Within r²SCAN+rVV10, In4Se5 [C2, No. 5] is found to have a net spin moment of 0.00 μB/atom.

Within r²SCAN+U, CuMoO4 [C2/c, No. 15] (remark: the magnetic order is undecided) is found to have a net spin moment of 0.17 μB/atom.

Within r²SCAN+rVV10, LiIn2GaAs2Se2 [P-4m2, No. 115] is found to have a net spin moment of 0.00 μB/atom.

Sc3Co4Ag [Im-3m] was studied in r2SCAN, where its net spin moment equals 0.00 μB/atom.

Within r2SCAN, Al2O3 [Pbcn] is found to have a net spin moment of 0.00 μB/atom.

MgBeSiC2 [P3m1, No. 156] was studied in r2SCAN, where its net spin moment equals 0.00 μB/atom.

P2O [Cmce, No. 64] was studied in rev-vdW-DF2, where its net spin moment equals 0.00 μB/atom.

Ba5PdHf4O14 [P4/m] was studied in r²SCAN+rVV10, where its net spin moment equals 0.00 μB/atom.

C11b WSi2 was studied in r2SCAN, where its net spin moment equals 0.00 μB/atom.

Sr3LuBi3 [Pnma, No. 62] was studied in r²SCAN+rVV10, where its net spin moment equals 0.00 μB/atom.

Within LDA, Pd3Se4 [C2/m, No. 12] is found to have a net spin moment of 0.00 μB/atom.

CdTe2 [Pa-3, No. 205] was studied in r2SCAN, where its net spin moment equals 0.00 μB/atom.